Simulation summary

crystal & symmetry & method & result \\
\hline
HfSiC$_{2}$ & P3m1 & PET-OMat-S (machine-learned potential) & elastic stiffness constant C$_{44}$ 35.33 GPa \\
Hg2ZnS3 & P3m1 & MACE-MPA-0 (machine-learned potential) & elastic stiffness constant C$_{44}$ 15.47 GPa; Voigt-Reuss-Hill Poisson ratio ν$_{VRH}$ 0.348; longitudinal wave velocity of the polycrystalline aggregate 3.471 km s⁻¹; speed of sound (shear waves, polycrystal) 1.674 km s⁻¹; elastic-constant Debye temperature T$_{D}$ 192.3 K \\
LiInS2 & P3m1 & MACE-MPA-0 (machine-learned potential) & elastic stiffness constant C$_{44}$ 12.10 GPa; Voigt-Reuss-Hill Poisson ratio ν$_{VRH}$ 0.309; longitudinal wave velocity of the polycrystalline aggregate 4.082 km s⁻¹; speed of sound (shear waves, polycrystal) 2.145 km s⁻¹; elastic-constant Debye temperature T$_{D}$ 248.6 K \\
Pb$_{3}$Si$_{5}$ & P3m1 & PET-MAD-S 1.6 (machine-learned potential) & elastic stiffness constant C$_{44}$ 6.94 GPa \\